First-principles data

Task: estimate the HSE06 on r2SCAN geometries result for diamond (Fd-3m) with Tl_C defects at a concentration of 2.8×10²¹ cm⁻³ (site fraction 1.56%) (periodic neutral impurities, r2SCAN lattice of the undoped host, spin-orbit coupling neglected) (remark: not checked against measurements; the valence band edge is ill-defined).
Answer: calculated mean energy of the lowest minority-spin impurity band in the gap above the valence band edge 1.03 eV, calculated E_min(IB, minority spin) − E_VBM for the lowest in-gap impurity band 0.79 eV, calculated upper edge of the lowest minority-spin in-gap impurity band above the VBM 1.79 eV, fractional occupancy of the lowest in-gap impurity band in the minority spin channel 96 %, percentage of the lowest minority-spin impurity band in the gap residing on Tl 29 % and lowest minority-spin in-gap IB weight on Tl's neighbors 38 %

Q: What does TASK on r2SCAN geometries give for GaN (P63mc) with Sn on 2.78% of the N sites (1.2×10²¹ cm⁻³) (periodic array of neutral dopants, at the undoped r2SCAN lattice, no spin-orbit coupling) (remark: not checked against measurements)?
A: The calculated mean energy of the lowest minority-spin impurity band in the gap above the valence band edge is 1.43 eV, the calculated E_min(IB, minority spin) − E_VBM for the lowest in-gap impurity band is 1.37 eV, the calculated upper edge of the lowest minority-spin in-gap impurity band above the VBM is 1.46 eV, the fractional occupancy of the lowest in-gap impurity band in the minority spin channel is 100 %, the percentage of the lowest minority-spin impurity band in the gap residing on Sn is 34 % and the lowest minority-spin in-gap IB weight on Sn's neighbors is 23 %.

Task: estimate the r²SCAN result for the 4H polytype of SiC (P6₃mc) in which oxygen occupies 1.56% of the silicon sites (7.6×10²⁰ dopants per cm³) (neutral dopants in a periodic supercell, hexagonal site with 4 C neighbours, lattice fixed at the undoped host's r2SCAN values, site symmetry m, without spin-orbit coupling) (remark: not checked against measurements; another form is close in energy, and other methods may prefer it).
Answer: calculated mean energy of the lowest minority-spin impurity band in the gap above the valence band edge 1.59 eV, calculated E_min(IB, minority spin) − E_VBM for the lowest in-gap impurity band 1.40 eV, calculated upper edge of the lowest minority-spin in-gap impurity band above the VBM 1.73 eV, fractional occupancy of the lowest in-gap impurity band in the minority spin channel 0.0 %, percentage of the lowest minority-spin impurity band in the gap residing on O 9 % and lowest minority-spin in-gap IB weight on O's neighbors 45 %

Q: What does TASK on r2SCAN geometries give for the 3C polytype of SiC (F-43m) with manganese substituting for 3.12% of the carbon at a dopant density of 1.5×10²¹ cm⁻³ (q = 0 dopants in a periodic supercell, undoped-host r2SCAN lattice parameters, site symmetry Cs, scalar-relativistic) (remark: not checked against measurements; another form is close in energy, and other methods may prefer it)?
A: The calculated mean energy of the lowest minority-spin impurity band in the gap above the valence band edge is 0.56 eV, the calculated E_min(IB, minority spin) − E_VBM for the lowest in-gap impurity band is 0.36 eV, the calculated upper edge of the lowest minority-spin in-gap impurity band above the VBM is 0.72 eV, the fractional occupancy of the lowest in-gap impurity band in the minority spin channel is 100 %, the percentage of the lowest minority-spin impurity band in the gap residing on Mn is 50 % and the lowest minority-spin in-gap IB weight on Mn's neighbors is 17 %.

Task: estimate the TASK on r2SCAN+rVV10 geometries result for 2H-MoS2 (P63/mmc) with Fe on 4.17% of the Mo sites (7.7×10²⁰ cm⁻³) (bulk layered crystal, periodic array of neutral dopants, at the undoped r2SCAN+rVV10 lattice, site symmetry mm2, no spin-orbit coupling) (remark: not checked against measurements; another form is close in energy, and other methods may prefer it).
Answer: calculated mean energy of the lowest minority-spin impurity band in the gap above the valence band edge 0.82 eV, calculated E_min(IB, minority spin) − E_VBM for the lowest in-gap impurity band 0.62 eV, calculated upper edge of the lowest minority-spin in-gap impurity band above the VBM 0.91 eV, fractional occupancy of the lowest in-gap impurity band in the minority spin channel 0.0 %, percentage of the lowest minority-spin impurity band in the gap residing on Fe 43 % and lowest minority-spin in-gap IB weight on Fe's neighbors 7 %